DFT results

| Formula | Space group | System | Method | Remark | Result |
|---|---|---|---|---|---|
| Ba₂O₄W | I4/mmm | - | HSE06 | - | formation enthalpy -2.40 eV atom⁻¹ |
| InBiSe4 | P2/c | - | r2SCAN | without LO-TO splitting | highest Γ-point phonon frequency 261 1/cm |
| CaS₃SrZn | C2/c | - | rev-vdW-DF2 | - | reciprocal of the direction-averaged inverse hole effective mass 0.519 m_0 |
| Mg₃Mn₃Se₄Te₂ | P3m1 | ε_biax = +2% in the (0001) plane | HSE06 | not the ground state | net magnetization 1.25 μ_B/atom |